r2SCAN+rVV10//rev-vdW-DF2 gives SiH2I2(ads) → SiHI2(ads) + H(ads) on Si-terminated PtSi(011), axes b < a < c, at an Si precoverage of 15.8 nm⁻² (1.58 nm² cell) (remark: not checked against measurements; the surface itself rearranges; the layer rearranges into a lower form than its reference; an adsorbed state may be short-lived; the search may have missed a lower arrangement of the layer) a reaction energy (each species adsorbed separately) of -1.23 eV. rev-vdW-DF2 predicts that the elementary step AlHCl2* + * → AlCl2* + H* on Ni2Al3(10-11) with Al termination (remark: this method puts whole depositions too far uphill) has a reaction energy (each species adsorbed separately) of 0.23 eV. RPBE//r2SCAN+rVV10 gives the etch step (*N)2Si(OH)2 + H2O(g) → (*N)Si(OH)3 + *NH (H2O breaking the Si-N back bond; once the site has reacted with 1 H2O; the site also has a dative bond to *NH2) on β-Si3N4(0001) (OH: 6.0 nm⁻², NH: 6.0 nm⁻²) (1.50 nm² cell) (remark: not checked against measurements; includes the relief of any strain from the step before; other bonds change too; the surface is metastable, as it has a lower form) a reaction energy (from the separated reactants to the product) of -1.59 eV. r2SCAN+rVV10//rev-vdW-DF2 predicts that the reaction H2* → 2 H* on Al/Cu-terminated θ-CuAl2(101) (remark: not checked against measurements) has a reaction energy (each species adsorbed separately) of -0.78 eV. r2SCAN+rVV10 predicts that the reaction H2O(g) → OH* + H* (dissociative adsorption; OH goes to the Al atom and H to the N atom) at two top atoms that face each other across a trough (bare Al and bare N) on clean AlN(10-10) (1.23 nm² cell) (remark: not checked against measurements) has a reaction energy (from the separated reactants to the product) of -2.86 eV. RPBE//rev-vdW-DF2 predicts that the surface reaction cyclo[C(CH3)CCCHCH(O)](ads) → cyclo[C(CH2)CCCHCH(O)](ads) + H(ads) on Ir(100) (remark: not checked against measurements) has a reaction energy (each species adsorbed separately) of 0.06 eV. optB88-vdW//rev-vdW-DF2 gives the reaction CHCHCHCHC* → CHCHCHC* + CH* on Si-terminated HfSi(210) (axes b < c < a) (remark: not checked against measurements) a reaction energy (each species adsorbed separately) of 0.10 eV. HSE06-D3(BJ)//r2SCAN+rVV10 with a ωB97M-V cluster correction predicts that the etch step (*O)3Si(OH) + HF(g) + NH3(g) → (*O)3SiF + H2O(g) + NH3(g) (HF replacing OH, with NH3 as the proton's relay) on amorphous SiO2 with 1.4 × 10¹⁴ free OH groups/cm² (at the Si that starts bonded to O at 1.62, O at 1.64, O at 1.64 and O at 1.66 Å, whose 1.62 Å bond breaks, 1.45 nm² cell) (remark: not checked against measurements; one patch of a glass that a learned potential made; one site of one small amorphous model; other bonds change too; the surface is metastable, as it has a lower form) has a reaction energy (from the separated reactants to the separated products) of -0.40 eV.